DFT results

1. SrAuSeF (P4/nmm): r2SCAN atomic volume 20 Å3/atom
2. orthorhombic Lu3In5 (Cmmm, #65): r2SCAN atomic volume 24 Å3/atom
3. IrPtNi2Al4 (I4mm): r2SCAN-L atomic volume 13 Å3/atom
4. rhombohedral SnBiSe3 (R-3, #148), -0.8% biaxial strain in the (0001) plane: HSE06+D3 atomic volume 30 Å3/atom